When SnPt3S4Se4 (space group P3m1) is calculated with GFN1-xTB (tight binding) (remark: without LO-TO splitting), the highest zone-center phonon is 310 cm⁻¹.

We ran DFT-PBEsol on BiLu4SbS4 (space group P4/mmm, #123) (remark: without LO-TO splitting) and found that its highest zone-center phonon is 340 cm⁻¹.